DFT results

amorphous InGaZnO4 of low density (5.53 g/cm³), In atom (bonded to 5 O at 2.09 to 2.16 Å), defect-free, quenched sample 4 by r2SCAN with semicore states (remark: such values missed their lab check, which had only other elements; a learned potential made the glass) → quadrupole coupling C_Q of ¹¹⁵In 244 MHz